[r2SCAN] NbRh [P4/mmm], (110) surface, 4.0 Å film: E_surf = 2.53 J m-2
[LDA] Nb3TaO8 [Cmmm], (010) surface plane, thickness t = 10.5 Å (remark: doubtful: it includes the strain energy of another functional's geometry): E_surf = 1.24 J m-2
[PET-OMat-S (machine-learned potential)] tetrataenite (FeNi), (110) surface plane, thickness t = 8.7 Å: E_surf = 2.48 J m-2
[vdW-DF-C09] NiTiGe [Pnma], (001) surface plane, thickness t = 3.5 Å (remark: doubtful: it includes the strain energy of another functional's geometry): E_surf = 2.51 J m-2
[r2SCAN] B2 ScMg [Pm-3m], (110) surface plane, thickness t = 15.1 Å: E_surf = 1.18 J m-2
[PBE] Ga2InAs3 [Imm2], (010) surface plane, thickness t = 12.5 Å: E_surf = 0.53 J m-2
[PBEsol] GaCa2Sb [Amm2], (010) surface plane, thickness t = 6.9 Å: E_surf = 0.83 J m-2
[PBEsol] monoclinic HfO2 [P21/c], (010) surface, 10.3 Å film: E_surf = 2.75 J m-2
[PBEsol] InAs [Pa-3], (001) surface, 7.4 Å film (remark: doubtful: the cells may differ in a second way, such as a distortion that only some of them made, so their differences needn't come from the stated change): E_surf = 0.33 J m-2; vs experimental value: InAs (F-43m): surface energy 0.43 J/m² (single crystal, (110) face, indentation)
[LDA] MoTaCN [P3m1], (11-20) surface plane, thickness t = 8.8 Å (remark: doubtful: it includes the strain energy of another functional's geometry): E_surf = 2.94 J m-2
[r2SCAN] Ge2STe [Cm], (010) surface plane, thickness t = 12.1 Å (remark: doubtful: it includes the strain energy of another functional's geometry): E_surf = 0.25 J m-2
[PET-OMat-S (machine-learned potential)] WGeSi [I4mm], (110) surface, 4.6 Å film: E_surf = 1.72 J m-2
[PBE] Hg3Cd2Se2Te3 [Cm], (010) surface plane, thickness t = 4.6 Å: E_surf = 0.11 J m-2
[PBEsol] TaW2 [P-3m1], (10-10) surface plane, thickness t = 11.8 Å (remark: doubtful: it includes the strain energy of another functional's geometry): E_surf = 3.67 J m-2
[r2SCAN] NiRuSi4 [P4/mmm], (101) surface plane, thickness t = 6.4 Å (remark: doubtful: it includes the strain energy of another functional's geometry): E_surf = 1.20 J m-2
[PET-OMat-S (machine-learned potential)] Nb2TaC3 [P-3m1], (10-10) surface plane, thickness t = 10.9 Å: E_surf = 2.90 J m-2